| Compound | Case | Theory | Remark | Length of the O–Si bond [Å] | Bond length between surface O and adsorbate W [Å] |
|---|---|---|---|---|---|
| SiO2(101) (α-cristobalite, single SiOH: 4.9 nm⁻²) | surface O atom (bonded to Si, and to W of the adsorbate; 0.1 Å above the adsorbate-free surface's top heavy atom) beside the adsorbed product of the step O-WF5* + H2O → O-WF4(OH)* + HF (earlier: WF6 binds at O-H and loses F as HF), surface coverage 0.61 nm⁻² | r2SCAN+rVV10 | the product may have lower forms | 1.63 | 1.85 |